r²SCAN+rVV10//rev-vdW-DF2 predicts that Al(N(CH3)2)2Cl adsorbed on Al/Sc-terminated Al3Sc(111) (remark: the same calculation in rev-vdW-DF2 missed its lab check on binding energies) has a ΔG_ads (harmonic approximation, 200 °C, 10 Pa) of -0.71 eV, a ΔG_ads (harmonic approximation, 300 °C, 10 Pa) of -0.40 eV and a ΔG_ads (harmonic approximation, 400 °C, 10 Pa) of -0.09 eV.
HSE06-D3(BJ)//r²SCAN+rVV10 gives the reaction P (adatom) + As (top layer) → P (top layer) + As (adatom) (an adatom's exchange into the top layer) on adsorbate-free GaAs(110) (1.35 nm² surface cell) (remark: not checked against measurements) a reaction energy (negative = exothermic) of -0.05 eV.
HSE06 gives Ge_Ga in CuAu-ordered AlGaAs2 (ordered phase of the alloy) (remark: not converged with the cell's size; this method missed its lab check on levels) an E_ZPL (hole capture, initial charge 0) of 1.67 eV, a relaxation energy E_rel (hole capture, initial charge 0) of 0.20 eV, a ⟨ħω⟩ (h⁺ capture, initial q = 0) of 28 meV, a lower limit of the Huang-Rhys parameter for hole capture at q = 0 of 7.1, a classical barrier height Eb for nonradiative h⁺ capture at q = 0 of 2.68 eV and a peak emission energy Eem for hole capture at charge 0 (if radiative) of 1.47 eV.
HSE06 gives monoclinic (P21/c) Hf0.5Zr0.5O2 with La on 6.25% of the cation sites, Ce on 3.12% of the cation sites and compensating vacancies on 1.56% of the O sites (stress-free, one quasi-random Zr15Hf14La2CeO63 cell) (remark: not checked against measurements) a calculated energy gap (counting any defect levels) of 3.76 eV.
PBEsol predicts that the band of the Si-O stretch of OH bonded to Si (mixed with the motion of the slab's own bonds; one mode per cell) at the reacting site before the step O-H* + SiMe3(NMe2) → O-SiMe3* + HNMe2 on dried amorphous SiO2 surface exposing strained silicon atoms and bearing 1.4 free OH groups per square nanometer (cell area 1.5 nm²) (remark: one small patch, and a learned potential made the glass) has an average length of the stretching bonds of 1.630 Å.
PBE0-D3(BJ)//ωB97X-D3(BJ) predicts that the gas-phase dissociation CoH(CO) → CoH + CO (remark: not checked against measurements) has a bond dissociation energy at 0 K of 1.58 eV.
PBEsol on r²SCAN+rVV10 geometries predicts that substitutional Ti_Hf defect at the (100) 180° domain wall of Pca2_1 HfO2 (with the tetragonal pattern reversed and the polar layers in register, charge 0, defect at (0, 0, 0) of the non-polar parent's cell, one defect per 51 Å² of wall) (remark: not checked against measurements) has a defect-to-DW binding energy (positive means attraction) of 0.128 eV and an absolute value of the defect energy difference between the two domains of 0.000 eV.
HSE06 on r²SCAN geometries gives Si3Ge (P-4m2) doped with boron to 7.5×10²⁰ cm⁻³ (2.08% of the silicon sites) (ordered alloy, periodic array of neutral dopants, site beside 4 Si, at the undoped r2SCAN lattice, site symmetry -42m, no spin-orbit coupling) (remark: this method missed its lab check; another form is close in energy, and other methods may prefer it) a calculated doping-induced band gap change between the host-like band edges of -0.092 eV.
RPBE//rev-vdW-DF2 gives SiCl3N(CH3)2* on Si-terminated C54-TiSi2(111) (remark: the same calculation in rev-vdW-DF2 missed its lab check) an adsorption energy ΔE_ads (exothermic negative) of 0.33 eV and an E_f vs. CH4(g), NH3(g), SiH4(g), HCl(g) and H2(g) of 0.14 eV.
DD-r²SCAN predicts that V_O in o-HfO2 [Pca21] (4-fold Hf-coordinated O site, mean distance 2.18 Å, total magnetic moment 0 μB for q = 0 and 1 μB for q = -1) (remark: such values missed their lab check) has a relaxation energy in charge state 0, from the equilibrium geometry of charge state -1 of 0.91 eV, a Huang–Rhys factor on the q = 0 potential energy surface, starting from the q = -1 structure of 27, an effective vibrational energy ħΩ of the charge 0 state along the 0/-1 configuration coordinate of 27 meV, a relaxation energy in charge state -1, from the equilibrium geometry of charge state 0 of 0.81 eV, a Huang–Rhys factor on the q = -1 potential energy surface, starting from the q = 0 structure of 24 and an effective vibrational energy ħΩ of the charge -1 state along the 0/-1 configuration coordinate of 26 meV.
r²SCAN+rVV10 gives PF3 on hydroxylated α-Al2O3(0001) with 15.3 bridging OH per nm² (adsorbed as the whole molecule, 0.73 per square nanometre) a deformation energy of the substrate of 0.03 eV, an adsorbate contribution to the deformation energy of 0.02 eV, an adsorbate-surface interaction energy relative to the deformed fragments of -0.55 eV, a non-local van der Waals contribution to the adsorption energy of -0.20 eV, a ΔZPE of adsorption of 0.02 eV and a highest adsorbate harmonic frequency of 842 cm^-1.
r²SCAN + T-matrix predicts that Y on In's site in ZnInGaO4 [R3m] (ordered model, neutral) (remark: not checked against measurements; the real, disordered material conducts heat much less well) has a frequency of resonant phonon scattering of 2.5 THz.
scalar-relativistic PBE0 predicts that the nitrogen–bromine neutral-atom pair in isolation (lowest state found, E(AB) − E(A) − E(B)) (remark: not checked against measurements) has an interatomic potential at 0.9 Å of 66.67 eV, an interatomic potential at 1 Å of 37.86 eV, an interatomic potential at 1.1 Å of 20.46 eV, an interatomic potential at 1.2 Å of 10.14 eV, an interatomic potential at 1.3 Å of 4.128 eV and an interatomic potential at 1.4 Å of 0.704 eV.
transition-state theory on r²SCAN+rVV10 predicts that the reaction Ru(EtCp)(dmpd) → C14H19Ru* + H* (by C-H scission; Ru(EtCp)(dmpd) = (2,4-dimethylpentadienyl)(ethylcyclopentadienyl)ruthenium) at a full inhibitor layer of 3-hexyne (bound by hexyne → C6H9* + ½ H2; 3.2 per nm²) on clean Ru(0001) (1.57 nm² surface unit cell, gas-phase pressure of 10 Pa) (remark: not checked against measurements; with estimated vibrations) has an Arrhenius activation energy at 250 °C, relative to the adsorbed state of 1.99 eV, a log10(A / s⁻¹) for the reaction from the adsorbed state at 250 °C of 14.0, a log10[k(250 °C)/s⁻¹] for the adsorbed precursor state reacting of -5.1 and a log10 of the reaction probability per impingement at T = 250 °C of -18.2.
DD-RSH-CAM predicts that Mo on Mg's site in MgAl2O4 spinel [Fd-3m] has an emission linewidth at 300 K for hole capture by the +1 charge state of 0.88 eV.
HSE06 on r²SCAN geometries predicts that an O atom (bonded to 1 In and 2 Ga; 3.02 Å from the defect) at an O vacancy (charge 0; the missing O was bonded to 3 Ga; nearest metals Ga at 1.5 Å, Ga at 1.7 Å, Ga at 2.5 Å, In at 3.0 Å and Ga at 3.3 Å) in amorphous In-Ga mixed oxide with a molar In-to-Ga ratio of 1:1 (remark: such values missed their lab check; a learned potential made the glass) has a ¹⁷O QCC (C_Q) of 5.98 MHz.
HSE06 gives Au_Si in beta-Si3N4 (μ_tot(q = 0) = 1 μB, μ_tot(q = -1) = 0 μB) (remark: the spin is unsure; such values missed their lab check) a free-to-bound emission linewidth at 0 K (electron capture in charge state 0) of 0.47 eV and an emission linewidth at 0 K for hole capture by the -1 charge state of 0.45 eV.
optB88-vdW//r²SCAN+rVV10 predicts that the reaction MoCp2H2 → C10H11Mo* + H* (by C-H scission; MoCp2H2 = bis(cyclopentadienyl)dihydridomolybdenum) at a full inhibitor layer of acetylacetone (enol) (bound by Hacac → C5H7O2* + ½ H2; 3.3 per nm²), less one molecule per cell, on bare Mo(110) (1.54 nm² cell) (remark: not checked against measurements) has a reaction energy to the adsorbed products, relative to the separated reactants of 0.93 eV.
vdW-DF2 gives NH3 adsorbed on the bare (111) facet of Rh (adsorbed as the whole molecule, 1.01 per square nanometre) a shortest N-Rh bond length between adsorbate and surface of 2.23 Å.
r2SCAN predicts that Sc-substituted wurtzite AlN (16.7% of all cation sites) with neighboring c-plane cation layers filled one by one (mechanically free, Al40Sc8N48 cell, homogeneous polarity inversion along the layered hexagonal pathway) has a c-axis spontaneous polarization, half the polarization change on switching of 126.9 μC cm⁻².
r2SCAN predicts that an O atom (bonded to 2 Ga and 1 Zn; 3.28 Å from the defect) at interstitial H (charge +1; as a hydroxyl; nearest metals Ga at 2.4 Å, Ga at 2.4 Å, Ga at 2.9 Å, Ga at 3.1 Å and Ga at 3.7 Å) in amorphous Ga-Zn oxide (Ga:Zn = 1:1) (remark: such values missed their lab check; a learned potential made the glass) has a ¹⁷O QCC (C_Q) of 5.30 MHz and a quadrupolar asymmetry of 0.68.
LAK on r²SCAN geometries predicts that an In atom (bonded to 6 O; to 5 O without the defect; 2.55 Å from the defect) at interstitial H (charge -1; as a hydroxyl; nearest metals In at 2.4 Å, In at 2.5 Å, In at 2.6 Å, In at 2.8 Å and In at 3.1 Å) in amorphous In2O3 (a-In2O3) (remark: such values missed their lab check, which had only other elements; a learned potential made the glass; the structure isn't a minimum in HSE06; metals trap two of the electrons, and in HSE06 such forms are almost never as stable as charge +1; includes a lasting rearrangement of the glass; the sign means little, as η is near 1) has a ¹¹⁵In C_Q of 141 MHz.
rev-vdW-DF2 on r²SCAN+rVV10 geometries predicts that the reaction Si-CH3 + H2O → Si-OH + CH4 of one molecule with one Si-CH3 bond in OSG (SiCOH) with one methyl group per three Si atoms (modeled as Si30C10O55H30) (at the bond giving the lowest saddle point located) (remark: barely checked against measurements; the glass is a bond-switching model; probably about 0.2 eV too low, to judge by coupled cluster on molecules) has an activation energy Ea from the lowest-energy pre-reaction state at the bond of 1.66 eV.
r²SCAN+rVV10 predicts that the reaction Si-O + H2 → Si-H + H-O of one molecule with one Si-O bond in fluorine-doped silicate glass (SiOF) with 7 at% F (Si36F8O68 supercell) (lowest among the bonds of this kind examined) (remark: barely checked against measurements; the glass is a bond-switching model; probably about 0.2 eV too low, to judge by coupled cluster on molecules) has a barrier height ΔE‡ relative to the infinitely separated molecule and glass of 2.24 eV.
LAK predicts that Pd2SrP2 [I4/mmm] (structure optimized with r2SCAN) has an average Fermi velocity of 6.88 ×10⁵ m/s.
LC-ωPBE-D3(BJ)/SMD//B3LYP-D4 predicts that the aqueous cleavage of the Ga-O bond of GaF2(H2O)-OGa(OH)2(H2O) (a cluster model of Ga2O3) by F⁻ (3 further explicit waters, etchant at 1 mol/L, a path on which the metal first binds the new group) (remark: this method missed its lab check; the change with temperature is unreliable; the metal has fewer neighbors than in many solids, so may react far more easily than its film; the metal may hold too few waters; ωB97M-V's barriers on metals are below measured ones; forms with a further bridge, which can be much lower, were left out) has a log10(k_Eyring/s⁻¹) per bond at 80 °C with 1 mol/L etchant of 7.9.
B2GP-PLYP-D3(BJ)//ωB97X-D3(BJ) gives TaCl3⁺ formation from gas-phase TaCl3Br (e⁻ + TaCl3Br → TaCl3⁺ + Br + 2e⁻) (remark: not checked against measurements) a minimum energy thermochemically required for the reaction at 0 K of 11.28 eV.
r²SCAN+rVV10 predicts that the etch step *Al + *NH2 + HBr(g) → *Al-Br + NH3(g) (HBr turning NH2 into NH3) on slab of AlN(10-10) with one NH2 adsorbed at each top-layer Al site and one H at each top-layer N site (0.93 nm² surface cell) has a slab HOMO energy vs. vacuum before the reaction step of -5.28 eV, an E_LUMO (slab, before reaction, vs. vacuum) of -1.14 eV, a highest occupied orbital energy ε_HOMO of the slab relative to E_vac (post-step, any volatile product removed) of -5.66 eV and a lowest unoccupied orbital energy ε_LUMO of the slab relative to E_vac (post-step, any volatile product removed) of -1.61 eV.
scalar-relativistic MP2 predicts that the oxygen–magnesium neutral-atom pair in isolation (lowest state found, E(AB) − E(A) − E(B)) (remark: not checked against measurements) has an interatomic potential at 0.7 Å of 88.47 eV, an interatomic potential at 0.8 Å of 57.51 eV, an interatomic potential at 0.9 Å of 38.85 eV, an interatomic potential at 1 Å of 24.98 eV, an interatomic potential at 1.1 Å of 14.37 eV and an interatomic potential at 1.2 Å of 7.478 eV.
ωB97M-V//ωB97X-D3(BJ) gives gas-phase cleavage of the parent ion CClBr⁺ into the fragment ion CBr⁺ and atomic Cl (remark: not checked against measurements) a 0 K dissociation energy of 3.14 eV.
RPBE on r²SCAN geometries predicts that Ti_Cu in Al2Cu [I4/mcm] (remark: not checked against measurements) has a defect formation energy of dissolved Ti, chemical potentials fixed by bulk Ti and bulk Cu of 1.10 eV.
r²SCAN + Boltzmann transport with a constant mean free path gives HfLa3Sb5 [P63/mcm] (structure optimized with r2SCAN) (remark: this method missed its lab check; without dispersion, so weakly bound layers or chains may lie too far apart; may not be converged; so anisotropic that a polycrystal's value can lie far from the mean) an apparent Hall density at T = 295 K based on the magnitude of the average RH of 0.594 ×10²² cm⁻³ and a Hall-effect mobility at 295 K per nm of carrier mean free path of 2.63 cm²/Vs.